DFT results

the reaction SiH3F* → SiH3* + F* on Si-terminated IrSi(011) (axes b < a < c) by rev-vdW-DF2 (remark: not checked against measurements) -> reaction energy (each species adsorbed separately) -1.66 eV
bare Ru(0001) slab, reaction MoO2Cl2 → MoOCl2* + O* at a full inhibitor layer of ethanol (bound by EtOH → C2H5O* + ½ H2; 5.7 per nm²), less one molecule per cell,, supercell area of 1.57 nm² by r2SCAN+rVV10 (remark: not checked against measurements; the inhibitors move aside, over an unknown barrier) -> reaction energy (from the separated reactants to the adsorbed products) -3.05 eV
*SiF₃ → *SiF₂ + *F over Rh(111) by RPBE//rev-vdW-DF2 (remark: not checked against measurements) -> reaction energy (each species adsorbed separately) 1.19 eV
*CH₂CH₂OH → *CH₂CHOH + *H over Co(0001) by RPBE//rev-vdW-DF2 (remark: not checked against measurements) -> reaction energy (each species adsorbed separately) -0.17 eV
reaction CH₃C* + O* → CH₂C* + OH* on the Mo(110) surface by rev-vdW-DF2 (remark: not checked against measurements) -> reaction energy (each species adsorbed separately) 0.98 eV
the reaction cyclo[BBB]* → BBB* on Ir(211) by rev-vdW-DF2 (remark: not checked against measurements) -> reaction energy (each species adsorbed separately) -0.70 eV
reaction SiH4* + Br* → SiH3* + HBr* on Si-terminated C54-TiSi2(111) precovered with 8.8 Br per nm², A = 1.36 nm² by RPBE//rev-vdW-DF2 (remark: not checked against measurements; the surface itself rearranges; the layer rearranges into a lower form than its reference; an adsorbed state may be short-lived; the layer has a lower arrangement that the search missed; the search may have missed a lower arrangement of the layer; may include a further rebuilding of the surface; the layer is metastable) -> reaction energy (each species adsorbed separately) 1.13 eV
Si₀.₅Ge₀.₅(100)-(2×1), with one Cl on each dimer atom, etch step (*Si)2GeCl2 → the surface without it + GeCl2(g) (GeCl2 leaving; once the site has reacted with 1 Cl2), initial bond lengths at one Ge site: Ge–Cl 2.14 and 2.24 Å, Ge–Si 2.37 and 2.46 Å, cell area 1.22 nm² by HSE06-D3(BJ)//r2SCAN+rVV10 (remark: not checked against measurements; includes the strain of a crowded layer; one random arrangement of the alloy) -> reaction energy (to the adsorbed products, before desorption) 0.86 eV
decomposition BO* → B* + O* on the Si-terminated RhSi(011) slab (MnP prototype, axes b < a < c) by RPBE//rev-vdW-DF2 (remark: not checked against measurements) -> reaction energy (each species adsorbed separately) 2.33 eV
bare tetragonal SrTiO3(001), TiO2-ended, etch step NF3(g) → F (on 1 Ti) + NF2 (on 1 Ti), where the NF2 is held only through its F, with no bond from its N to the surface (NF3 breaking its N-F bond), 1.21 nm² cell by HSE06-D3(BJ)//r2SCAN+rVV10 (remark: not checked against measurements; a far lower form of the product probably exists; its electronic state is in doubt) -> reaction energy (from the separated reactants to the product) -0.39 eV
formation of N(CH₃)₂* and SiI₂* from SiI₂N(CH₃)₂* on (101̄1)-oriented hexagonal MoSi₂ with a terminating Si layer by rev-vdW-DF2 (remark: not checked against measurements; the surface itself rearranges) -> reaction energy (each species adsorbed separately) -0.39 eV
hydrogenated amorphous silicon carbonitride (SiCN:H) with 39% H (modelled as Si36N22C28H54), reaction Si-H + HBr → Si-Br + H2 of one molecule with one Si-H bond, at one 1.47 Å bond picked as typical, with the attacked Si bonded to 1 H and 3 N, and the leaving H to 1 Si by r2SCAN on r2SCAN+rVV10 geometries (remark: the same calculation in r2SCAN+rVV10 missed its lab check on reaction energies; the glass is a bond-switching model) -> reaction energy (from the free gas and the empty glass, with the by-product removed to the gas, negative if favourable) -0.28 eV